r2SCAN meta-GGA run on Zn4SeS3 (space group P-43m), interstitial Cr, an ordered alloy (remark: a lower state may be missing) finished: local magnetic moment on the Cr atom in charge state +1, within its PAW sphere = 3.64 Bohr magnetons, local magnetic moment on the Cr atom in charge state 0, within its PAW sphere = 3.36 Bohr magnetons
r2SCAN meta-GGA run on zircon (ZrSiO4), Cr dopant on a Zr site finished: local magnetic moment on the Cr atom in charge state 0, within its PAW sphere = 1.99 Bohr magnetons, local magnetic moment on the Cr atom in charge state -1, within its PAW sphere = 2.68 Bohr magnetons, local magnetic moment on the Cr atom in charge state -2, within its PAW sphere = 3.42 Bohr magnetons